Simulation summary

At the LAK on r2SCAN geometries level, an O atom (bonded to 3 Ga at 1.84 to 1.99 Å) (the higher in coupling of 2 such) in Ga₂O₃ with an amorphous structure (undefected host, quenched structure no. 8) (remark: such values missed their lab check; a learned potential made the glass) shows an electric quadrupole coupling constant C_Q of the O-17 nucleus of 5.50 MHz.
According to LAK on r2SCAN geometries, an O atom (bonded to 3 Ga at 1.86 to 1.90 Å) in amorphous Ga-Zn oxide (Ga:Zn = 2:1) (defect-free, quenched sample 4) (remark: such values missed their lab check; a learned potential made the glass) has an electric quadrupole coupling constant C_Q of the O-17 nucleus of 5.63 MHz.
At the r2SCAN level, an O atom (of a hydroxyl; neighbours In at 2.10 Å (which has 6 O), In at 2.11 Å (5 O), In at 2.25 Å (6 O); H at 0.991 Å; 0.99 Å from the defect) at interstitial H (charge +1; as a hydroxyl; nearest metals In at 2.3 Å, In at 2.6 Å, In at 2.7 Å, In at 2.9 Å and In at 3.3 Å) in amorphous 3:1:1 indium-gallium-zinc oxide (remark: such values missed their lab check; a learned potential made the glass; includes a lasting rearrangement of the glass) shows an electric quadrupole coupling constant C_Q of the O-17 nucleus of -4.79 MHz and an asymmetry ηQ of the quadrupole coupling tensor of 0.34.
According to LAK on r2SCAN geometries, an O atom (bonded to 1 In, 2 Ga and 1 Zn; 3.19 Å from the defect) at an O vacancy with one H 3.9 Å away (charge -1; as H on metal; the missing O was bonded to 1 In, 2 Ga and 1 Zn; the metals nearest to the vacant site are Ga at 1.8 Å, In at 2.0 Å, In at 2.2 Å, Zn at 2.5 Å and In at 3.2 Å) in amorphous 1:2:1 indium-gallium-zinc oxide (remark: such values missed their lab check; a learned potential made the glass; the structure isn't a minimum in HSE06; metals trap two of the electrons, and in HSE06 such forms are almost never as stable as charge +1) has an electric quadrupole coupling constant C_Q of the O-17 nucleus of 1.91 MHz.
At the r2SCAN level, an O atom (bonded to 2 In and 1 Ga; 2.74 Å from the defect) at an O vacancy holding one H (charge -1; as H on metal; the missing O was bonded to 2 In, 1 Ga and 1 Zn; nearest metals Zn at 2.0 Å, In at 2.2 Å, In at 2.3 Å, Ga at 2.5 Å and Ga at 3.3 Å) in amorphous In-Ga-Zn oxide (In:Ga:Zn = 4:1:1) (remark: such values missed their lab check; a learned potential made the glass; it may ionize in a larger cell; metals trap two of the electrons, and in HSE06 such forms are almost never as stable as charge +1) shows an electric quadrupole coupling constant C_Q of the O-17 nucleus of 4.78 MHz and an asymmetry ηQ of the quadrupole coupling tensor of 0.26.
At the r2SCAN with semicore states level, an O atom (bonded to 2 In and 1 Ga at 1.82 to 2.27 Å) in amorphous In-Ga-Zn oxide (In:Ga:Zn = 3:2:1) (defect-free, quenched sample 6) (remark: such values missed their lab check; a learned potential made the glass) shows an electric quadrupole coupling constant C_Q of the O-17 nucleus of 5.24 MHz.
According to HSE06 on r2SCAN geometries, an O atom (bonded to 2 In and 1 Ga; 2.80 Å from the defect) at an O vacancy (charge +2; the missing O was bonded to 2 Ga and 1 Zn; nearest metals Zn at 2.2 Å, In at 2.5 Å, Ga at 2.7 Å, Ga at 3.0 Å and Zn at 3.2 Å) in amorphous 2:3:1 indium-gallium-zinc oxide (remark: such values missed their lab check; a learned potential made the glass) has an electric quadrupole coupling constant C_Q of the O-17 nucleus of 6.45 MHz.
At the r2SCAN with semicore states level, an O atom (bonded to 4 In at 2.10 to 2.33 Å) in indium zinc oxide (amorphous, 5 In per 1 Zn) (undefected host, quenched structure no. 6) (remark: such values missed their lab check; a learned potential made the glass) shows an electric quadrupole coupling constant C_Q of the O-17 nucleus of 3.31 MHz.
According to LAK on r2SCAN geometries, an O atom (bonded to 1 In and 3 Zn; 3.26 Å from the defect) at an O vacancy with one H 3.7 Å away (charge -1; as H on metal; the missing O was bonded to 1 In and 2 Zn; the metals nearest to the vacant site are Zn at 1.7 Å, In at 1.8 Å, Zn at 1.8 Å, Zn at 3.0 Å and In at 3.4 Å) in indium zinc oxide (amorphous, 2 In per 1 Zn) (remark: such values missed their lab check; a learned potential made the glass; it may ionize in a larger cell; metals trap two of the electrons, and in HSE06 such forms are almost never as stable as charge +1) has an electric quadrupole coupling constant C_Q of the O-17 nucleus of -2.62 MHz.
According to r2SCAN, an O atom (bonded to 1 In, 1 Ga and 2 Zn; 3.36 Å from the defect) at interstitial H (charge -1; as a hydroxyl; nearest metals Zn at 2.3 Å, Zn at 2.4 Å, Ga at 2.6 Å, Zn at 2.6 Å and In at 3.0 Å) in amorphous 1:3:6 indium-gallium-zinc oxide (remark: such values missed their lab check; a learned potential made the glass; metals trap two of the electrons, and in HSE06 such forms are almost never as stable as charge +1; includes a lasting rearrangement of the glass) has an electric quadrupole coupling constant C_Q of the O-17 nucleus of 2.35 MHz and an asymmetry ηQ of the quadrupole coupling tensor of 0.47.
According to LAK on r2SCAN geometries, an O atom (bonded to 3 In and 1 Ga; 3.19 Å from the defect) at an O vacancy (charge 0; the missing O was bonded to 4 In; nearest metals In at 1.8 Å, In at 2.0 Å, In at 2.4 Å, In at 2.6 Å and In at 3.3 Å) in indium gallium oxide (amorphous, 3 In per 1 Ga) (remark: such values missed their lab check; a learned potential made the glass; it may ionize in a larger cell) has an electric quadrupole coupling constant C_Q of the O-17 nucleus of -1.33 MHz.
According to r2SCAN with semicore states, an O atom (bonded to 1 In and 2 Ga at 1.86 to 2.18 Å) in indium gallium oxide (amorphous, 1 In per 5 Ga) (undefected host, quenched structure no. 8) (remark: such values missed their lab check; a learned potential made the glass) has an electric quadrupole coupling constant C_Q of the O-17 nucleus of 5.99 MHz.
At the HSE06 on r2SCAN geometries level, an O atom (bonded to 1 Ga and 3 Zn; 3.01 Å from the defect) at an O vacancy (charge 0; the missing O was bonded to 1 Ga and 2 Zn; nearest metals Ga at 1.5 Å, Zn at 1.5 Å, Zn at 2.1 Å, Ga at 3.2 Å and Zn at 3.4 Å) in gallium zinc oxide (amorphous, 1 Ga per 2 Zn) (remark: such values missed their lab check; a learned potential made the glass) shows an electric quadrupole coupling constant C_Q of the O-17 nucleus of 2.10 MHz.
According to r2SCAN, an O atom (bonded to 2 Ga and 1 Zn; 3.13 Å from the defect) at an O vacancy (charge 0; the missing O was bonded to 2 Ga and 1 Zn; nearest metals Ga at 1.5 Å, Ga at 1.7 Å, Ga at 3.5 Å, Ga at 3.6 Å and Zn at 3.6 Å) in gallium zinc oxide (amorphous, 1 Ga per 1 Zn) (remark: such values missed their lab check; a learned potential made the glass; includes a lasting rearrangement of the glass) has an electric quadrupole coupling constant C_Q of the O-17 nucleus of 5.24 MHz and an asymmetry ηQ of the quadrupole coupling tensor of 0.46.
According to r2SCAN with semicore states, an O atom (bonded to 1 In and 2 Ga at 1.86 to 2.11 Å) in amorphous 1:4:1 indium-gallium-zinc oxide (undefected host, quenched structure no. 6) (remark: such values missed their lab check; a learned potential made the glass) has an electric quadrupole coupling constant C_Q of the O-17 nucleus of 5.79 MHz.
At the r2SCAN level, an O atom (bonded to 1 In, 1 Ga and 2 Zn; 2.93 Å from the defect) at an O vacancy holding one H (charge -1; as H on metal; the missing O was bonded to 1 Ga and 3 Zn; nearest metals Zn at 1.7 Å, Ga at 2.1 Å, Zn at 2.5 Å, Zn at 2.8 Å and In at 2.8 Å) in amorphous 2:1:2 indium-gallium-zinc oxide (remark: such values missed their lab check; a learned potential made the glass; it may ionize in a larger cell; metals trap two of the electrons, and in HSE06 such forms are almost never as stable as charge +1; the sign means little, as η is near 1) shows an electric quadrupole coupling constant C_Q of the O-17 nucleus of 2.44 MHz and an asymmetry ηQ of the quadrupole coupling tensor of 0.95.
According to r2SCAN, an O atom (bonded to 3 Ga; 2.50 Å from the defect) (the lower in coupling of 2 such) at an O vacancy holding two H (charge +2; as one H on metal and a hydroxyl; the missing O was bonded to 3 Ga; nearest metals Ga at 1.8 Å, Ga at 2.0 Å, Ga at 2.2 Å, Ga at 3.1 Å and Zn at 3.6 Å) in gallium zinc oxide (amorphous, 5 Ga per 1 Zn) (remark: such values missed their lab check; a learned potential made the glass) has an electric quadrupole coupling constant C_Q of the O-17 nucleus of 2.19 MHz and an asymmetry ηQ of the quadrupole coupling tensor of 0.48.
At the LAK on r2SCAN geometries level, an O atom (bonded to 2 In and 2 Zn; 3.51 Å from the defect) at an O vacancy (charge 0; the missing O was bonded to 1 In, 1 Ga and 1 Zn; nearest metals Zn at 1.5 Å, In at 1.6 Å, Ga at 2.6 Å, Ga at 3.3 Å and In at 3.7 Å) in amorphous InGaZnO₄ generated with a cooling rate of 3 K/ps (remark: such values missed their lab check; a learned potential made the glass) shows an electric quadrupole coupling constant C_Q of the O-17 nucleus of 2.99 MHz.
At the r2SCAN level, an O atom (bonded to 2 Ga and 1 Zn; 2.64 Å from the defect) at interstitial H (charge -1; as a hydroxyl; nearest metals Zn at 2.4 Å, Zn at 2.5 Å, Zn at 2.5 Å, Ga at 2.5 Å and Zn at 2.9 Å) in amorphous 1:1:2 indium-gallium-zinc oxide (remark: such values missed their lab check; a learned potential made the glass; it may ionize in a larger cell; metals trap two of the electrons, and in HSE06 such forms are almost never as stable as charge +1) shows an electric quadrupole coupling constant C_Q of the O-17 nucleus of 5.39 MHz and an asymmetry ηQ of the quadrupole coupling tensor of 0.44.
According to HSE06 on r2SCAN geometries, an O atom (bonded to 1 Ga and 2 Zn; 2.99 Å from the defect) at interstitial H (charge -1; as H on metal; nearest metals Zn at 1.7 Å, Zn at 1.8 Å, Zn at 2.9 Å, Zn at 3.0 Å and Ga at 3.1 Å) in gallium zinc oxide (amorphous, 1 Ga per 5 Zn) (remark: such values missed their lab check; a learned potential made the glass; usually not the lowest form at this charge) has an electric quadrupole coupling constant C_Q of the O-17 nucleus of 4.80 MHz.
According to LAK on r2SCAN geometries, an O atom (bonded to 1 In and 3 Zn; 3.83 Å from the defect) at an O vacancy holding one H (charge +1; as H on metal; the missing O was bonded to 4 Zn; nearest metals Zn at 1.8 Å, Zn at 1.8 Å, Zn at 2.0 Å, Zn at 2.4 Å and Zn at 3.1 Å) in indium zinc oxide (amorphous, 1 In per 2 Zn) (remark: such values missed their lab check; a learned potential made the glass) has an electric quadrupole coupling constant C_Q of the O-17 nucleus of -1.62 MHz.
At the r2SCAN level, an O atom (bonded to 2 In and 2 Zn; 3.37 Å from the defect) at interstitial H (charge -1; as a hydroxyl; nearest metals Zn at 2.4 Å, Zn at 2.5 Å, Zn at 2.6 Å, Zn at 2.8 Å and In at 3.3 Å) in indium zinc oxide (amorphous, 1 In per 1 Zn) (remark: such values missed their lab check; a learned potential made the glass; it may ionize in a larger cell; metals trap two of the electrons, and in HSE06 such forms are almost never as stable as charge +1) shows an electric quadrupole coupling constant C_Q of the O-17 nucleus of -1.00 MHz and an asymmetry ηQ of the quadrupole coupling tensor of 0.39.
At the LAK on r2SCAN geometries level, an O atom (neighbours Ga at 1.85 Å (which has 4 O), Ga at 1.90 Å (4 O), Zn at 1.92 Å (4 O); 2.28 Å from the defect) at an O vacancy (charge 0; the missing O was bonded to 1 In, 1 Ga and 2 Zn; nearest metals In at 1.5 Å, Zn at 1.8 Å, Ga at 2.0 Å, Zn at 2.5 Å and Ga at 3.6 Å) in amorphous 1:3:2 indium-gallium-zinc oxide (remark: such values missed their lab check; a learned potential made the glass) shows an electric quadrupole coupling constant C_Q of the O-17 nucleus of 4.88 MHz and an asymmetry ηQ of the quadrupole coupling tensor of 0.58.
According to r2SCAN, an O atom (bonded to 3 In; 3.26 Å from the defect) at an O vacancy holding one H (charge +1; as H on metal; the missing O was bonded to 1 In, 1 Ga and 1 Zn; nearest metals Ga at 1.8 Å, Zn at 2.0 Å, In at 2.2 Å, In at 3.3 Å and In at 3.7 Å) in amorphous 10:1:1 indium-gallium-zinc oxide (remark: such values missed their lab check; a learned potential made the glass; the structure isn't a minimum in HSE06) has an electric quadrupole coupling constant C_Q of the O-17 nucleus of 2.37 MHz and an asymmetry ηQ of the quadrupole coupling tensor of 0.81.